r²SCAN run on Ni6Ag3Cd2In13 (space group P3m1) finished: shear modulus = 37 GPa, Young's modulus = 97 GPa
r²SCAN run on FeIr2Zn2 (space group I4/mmm) finished: shear modulus = 92 GPa, Young's modulus = 239 GPa
r²SCAN run on As5Lu3O12 (space group R3, no. 146) finished: shear modulus = 44 GPa, Young's modulus = 109 GPa
r²SCAN+rVV10 run on P28S5 (space group Pc, no. 7) finished: shear modulus = 13 GPa, Young's modulus = 34 GPa
r²SCAN run on CuO2Tm (space group R-3m, no. 166) finished: shear modulus = 40 GPa, Young's modulus = 111 GPa
r²SCAN+U run on As2Fe2H2O10Zn (space group P21/c, no. 14) finished: shear modulus = 51 GPa, Young's modulus = 130 GPa
r²SCAN run on As4Ba2NbO2Ti3 (space group Cmmm, no. 65) finished: shear modulus = 44 GPa, Young's modulus = 111 GPa
GGA-PBEsol run on perovskite strontium cerate finished: shear modulus = 53 GPa, Young's modulus = 139 GPa